| Crystal | System | Functional | Remark | Electrostatic potential step change (top − bottom, in vacuum) [mV] | out-of-plane 2D switchable polarisation (magnitude of ΔPz/2) [pC/m] |
|---|---|---|---|---|---|
| bilayer of MoSSe (S-Mo-Se from the bottom) on MoSSe (Se-Mo-S from the bottom) sliding from AbA BcB to AbA CaC stacking | out-of-plane pressure of 8 GPa, stacking labeled bottom to top, anions in uppercase | HSE06-D3(BJ) on r²SCAN+rVV10 geometries | not checked against measurements | 299.3 | 1.325 |
| ZrSSe/PtSe2 van der Waals bilayer sliding from AbC AbC to AbC BcA stacking, upper ZrSSe layer with Se facing PtSe2, S facing vacuum and Zr in between | sites labeled bottom to top, uppercase for anions and lowercase for cations, strained to the same lattice parameter | HSE06-D3(BJ) on r²SCAN+rVV10 geometries | not checked against measurements | -8.6 | 0.038 |